clean (110) surface of tungsten, surface W atom (bonded to 10 W, and to O and Cl of the adsorbate; 0.1 Å above the adsorbate-free surface's top heavy atom) beside intact adsorbed MoO2Cl2, coverage = 0.88/nm2 / r2SCAN on r2SCAN+rVV10 geometries (remark: partly dissociated, with a bond stretched by over 18%; at best metastable, as a reacted form is lower) / Bader charge of W (ground state): 0.43 e / Bader charge of W (with the core hole, counting its charge): -0.12 e